DFT results

| Compound | System | Functional | Remark | Result |
|---|---|---|---|---|
| one Cr atom on free-standing pristine monolayer h-BN, at 2% biaxial tension | at the transition state for passing through | r²SCAN+rVV10 | - | distance from the sheet's mid-plane 0.34 Å; Bader charge of Cr 1.30 e; Hirshfeld moment of Cr 3.10 μB; net spin moment 4 μB; shortest Cr-N distance 1.82 Å; shortest Cr-B distance 2.14 Å |
| one cadmium atom on an unsupported 1T-HfS2 monolayer with two sulfur vacancies, one on each side, at the closest possible distance | where it lands | r²SCAN+rVV10 | this method missed its lab check | distance from the sheet's mid-plane 2.06 Å |
| single Br atom interacting with a perfect free-standing monolayer of 1H-WSe2 | where it lands | r²SCAN+rVV10 | - | distance from the sheet's mid-plane 4.30 Å; Bader charge of Br -0.33 e; magnetic moment in the PAW sphere of Br 0.38 μB; shortest distance from the guest Br to the sheet's Se 2.75 Å; largest displacement of an atom of the sheet 0.06 Å; net spin moment 1 μB |
| one F atom on free-standing graphene with a divacancy whose 4 rim atoms each carry one H | at the transition state for passing through | r²SCAN+rVV10 | the highest hop lies on one face, not in the crossing | distance from the sheet's mid-plane 1.45 Å; Bader charge of F -0.64 e; magnetic moment in the PAW sphere of F 0.09 μB; shortest distance from the guest F to the sheet's H 1.78 Å; shortest distance from the guest F to the sheet's C 2.06 Å; largest displacement of an atom of the sheet 1.41 Å |